DFT results

According to r²SCAN+rVV10, SiMe3Cl adsorbed on Ge(100)-(2×1), with one SH and one H on each dimer, and every SH on the same side of the row (coverage 0.78 per nm², intact) has a Bader charge on the adsorbate (net, positive for electron loss) of -0.01 e and an adsorbate-induced shift of the vacuum level of -0.42 eV. At the rev-vdW-DF2 level, Ir(C2H4)2(acac) on Ir(211) with 4.4 Al atoms nm⁻² preadsorbed (1.82 nm² cell, acac: acetylacetonate) (remark: an adsorbed state may be short-lived) shows a Bader charge on the adsorbate (net) of -1.95 e. At the rev-vdW-DF2 level, the CH3CH2OH adsorbate on the Rh(111) slab with a pre-existing adlayer of 1.9 Cp rings/nm² (1.57 nm² cell) shows a Bader charge on the adsorbate (net) of -0.01 e, a Δφ on adsorption of -0.22 eV and a top harmonic vibrational frequency of the adsorbed species of 3373 1/cm.